First-principles data

## amorphous SiO2 with 4.1 OH per nm², reaction [C2F3O2]* + Mo(CO)6 → [C2F3O2]Mo(CO)5* + CO at a full inhibitor layer of CF3COOH (bound by CF3COOH + OH* → C2O2F3* + H2O; 3.4 per nm²), 1.45 nm² cell
r2SCAN+rVV10 results
remark: not checked against measurements; an unconfirmed saddle; one patch of a glass that a learned potential made; the slab has a lower form
apparent activation energy relative to the separated reactants: 0.80 eV
surface reaction barrier starting from the adsorbed state: 1.42 eV

## bare (0001) face of ruthenium, reaction OctSH → C8H17S* + H* (by C-H scission; OctSH = 1-octanethiol), 1.57 nm² periodic slab model
rev-vdW-DF2//r2SCAN+rVV10 results
remark: r2SCAN+rVV10 missed its lab check on barriers
apparent activation energy relative to the separated reactants: -1.53 eV

## a-Si3N4 with an areal density of 4.3 per nm² for NH2 and 4.3 per nm² for NH, reaction [C4H11O3Si]* + Ru(tmm)(CO)3 → [C4H11O3Si]Ru(tmm)(CO)2* + CO (Ru(tmm)(CO)3 = tricarbonyl(trimethylenemethane)ruthenium) at a full inhibitor layer of butyltrihydroxysilane (bound by Si(nBu)(OH)3 + NH2* → SiC4H11O3* + NH3; 3.4 per nm²), 1.16 nm² periodic slab model
ωB97M-V//r2SCAN+rVV10 results
remark: not checked against measurements; its edge-sharing tetrahedra may be unusually reactive; one patch of a glass that a learned potential made; the slab has a lower form
apparent activation energy relative to the separated reactants: 1.41 eV
surface reaction barrier starting from the adsorbed state: 2.03 eV
reaction energy with the products still adsorbed, referenced to the separated reactants: 0.89 eV
reaction energy from the separated reactants to the separated products: 0.94 eV

## bare (110) face of tungsten, reaction HfI4 → HfI3* + I* at a full inhibitor layer of bis(dimethylamino)dimethylsilane (bound by SiMe2(NMe2)2 → SiC4H12N* + C2H6N*; 1.3 per nm²), 1.48 nm² periodic slab model
optB88-vdW//r2SCAN+rVV10 results
remark: not checked against measurements; the inhibitors move aside, over an unknown barrier; the top may be a constrained point on the way into the layer
apparent activation energy relative to the separated reactants: 0.80 eV
transition-state energy difference between the inhibited and uninhibited surfaces (inhibited − uninhibited, each at its best site): 5.27 eV